{"compound": "ordered Cd0.2Zn0.8S0.8Te0.1Se0.1", "space_group": "No. 6", "system": "uniaxially strained by +1.5% along [100]", "method": "DFT (PBEsol)", "electron effective mass m* [m₀]": 0.14}
{"compound": "TaHfCN", "space_group": "No. 156", "system": "lattice fixed to that of HfWCN", "method": "DFT-LDA", "N(E) within ~0.2 eV of E_F [states/eV per atom]": 0.640, "mean Fermi velocity ⟨v_F⟩ [10⁵ m/s]": 3.337}
{"compound": "Fe2Ni2N", "space_group": "P4/mmm", "system": "+2.4% biaxial strain in the (001) plane, other dimensions held", "method": "DFT (PBEsol)", "net magnetic moment μ [μB per atom]": 1.3}
{"compound": "CaMn4O8", "space_group": "R-3m", "method": "DFT (PBEsol)", "volume [Å³ per atom]": 12}